Calculated properties

*RhCl(PF3)2 + *Zn → *Rh(PF3)2 + *ZnCl on Rh(111) by rev-vdW-DF2 (remark: the saddle is only one stage's, and another may be higher; DFT didn't follow the whole path) -> Rh–Cl distance in the transition state, breaking bond 2.53 Å, Cl···Zn distance in the TS geometry (bond making) 3.49 Å, imaginary frequency of the transition state (magnitude, rigid slab) 48 cm-1, transition-state net Bader charge of the adsorbate 0.01 e, ZPVE correction to the forward barrier height 0.00 eV